Task: estimate the SevenNet-l3i5 (machine-learned potential) result for ZrNb$_3$O$_8$ (space group Cmmm, no. 65).
Answer: lowest Γ-point phonon frequency excluding acoustic modes (imaginary reported as negative) -240.7 cm^-1

Task: estimate the DFT (PBE) result for Pt$_2$RbCs$_3$Cl$_{12}$ (space group P-4m2, no. 115) (+6.75% shear, axes [001] and [100]).
Answer: lowest Γ-point phonon frequency excluding acoustic modes (imaginary reported as negative) 28.03 cm^-1, average high-frequency dielectric constant 2.950 and static refractive index n(0) averaged over directions 1.718

Task: estimate the DFT (PBEsol) result for NaBaCeAsO6 (space group F-43m, #216).
Answer: lowest Γ-point phonon frequency excluding acoustic modes (imaginary reported as negative) 37.09 cm^-1, average high-frequency dielectric constant 5.079, static refractive index n(0) averaged over directions 2.254 and n$_e$ − n$_o$ 0.000

Task: estimate the DFT (PBE) result for HgCd3S3Se (space group P3m1) (on the lattice of HgZn3S3Se).
Answer: lowest Γ-point phonon frequency excluding acoustic modes (imaginary reported as negative) -30.35 cm^-1

Task: estimate the DFT-LDA result for Al$_2$TeSe (space group R3m, no. 160).
Answer: lowest Γ-point phonon frequency excluding acoustic modes (imaginary reported as negative) 54.50 cm^-1

Task: estimate the DFT (PBE) result for Sc$_2$BeP$_2$Te (space group P-6m2, no. 187) (in the unit cell of BeSc$_2$P$_2$Se).
Answer: lowest Γ-point phonon frequency excluding acoustic modes (imaginary reported as negative) 70.40 cm^-1

Task: estimate the SevenNet-0 (machine-learned potential) result for LuPb2AsSe6 (space group P4/mmm).
Answer: lowest Γ-point phonon frequency excluding acoustic modes (imaginary reported as negative) -143.6 cm^-1

Q: What does SevenNet-l3i5 (machine-learned potential) give for Hf2Ti3O10 (space group R-3m)?
A: The lowest Γ-point phonon frequency excluding acoustic modes (imaginary reported as negative) is -130.7 cm^-1.

Q: What does PET-OMat-S (machine-learned potential) give for Mo$_2$WTaN$_4$ (space group P3m1, no. 156)?
A: The lowest Γ-point phonon frequency excluding acoustic modes (imaginary reported as negative) is 58.55 cm^-1.

Q: What does DFT (PBEsol) give for In$_2$PAs (space group P-4m2, no. 115) (biaxially strained by +2.4% in the (001) plane, cell otherwise fixed)?
A: The lowest Γ-point phonon frequency excluding acoustic modes (imaginary reported as negative) is 58.52 cm^-1.

Task: estimate the SevenNet-l3i5 (machine-learned potential) result for AlInO$_3$ (space group R3, no. 146).
Answer: lowest Γ-point phonon frequency excluding acoustic modes (imaginary reported as negative) 132.2 cm^-1

Q: What does SevenNet-0 (machine-learned potential) give for Ni$_2$Co$_2$GeSi$_3$ (space group Pm, no. 6)?
A: The lowest Γ-point phonon frequency excluding acoustic modes (imaginary reported as negative) is 117.1 cm^-1.